Ca$_2$VN$_3$ in C2/c, monoclinic | HSE | calculated band gap: 2.7 eV
Ba$_2$SnGe$_2$ in Cmmm, orthorhombic | r²SCAN | interband ε2 (0.5 eV): 24 | interband ε2 (0.75 eV): 30 | interband ε2 (1 eV): 19 | interband ε2 (1.25 eV): 19 | interband ε2 (1.5 eV): 15 | interband ε2 (2 eV): 12
Y$_6$BiAs$_3$P$_2$ in C2/m, monoclinic | r²SCAN+rVV10 | resistivity times mean free path along worst axis: 99.2 ×10⁻¹⁶ Ω m²
Cr$_3$Ni in Pm-3n, cubic | r²SCAN | plasma frequency: 2.24 eV | rms Fermi velocity: 1.92 ×10⁵ m/s | resistivity times mean free path: 19.7 ×10⁻¹⁶ Ω m²
Zr$_2$Pt$_5$Si$_3$ in Cmc2$_1$, orthorhombic | r²SCAN | nearest neighbours (Pt–Si): 2.37 Å | nearest neighbours (Zr–Si): 2.83 Å
FeCo$_7$Ni$_2$ in P-1, triclinic | r²SCAN | volume: 11 Å³ per atom
HfAu3 in Pmmn | r²SCAN | interband ε2 (3 eV): 11 | interband ε2 (5 eV): 12
Li$_2$PdAuCd$_4$ in P4/mmm, tetragonal | r²SCAN | electrons per atom (filled shells, Pd 4d): 9.6 | band centre from the Fermi level (filled shells, Pd 4d): -2.90 eV | electrons per atom (filled shells, Au 5d): 9.8 | band centre from the Fermi level (filled shells, Au 5d): -4.78 eV | electrons per atom (filled shells, Cd 4d): 10 | band centre from the Fermi level (filled shells, Cd 4d): -9.16 eV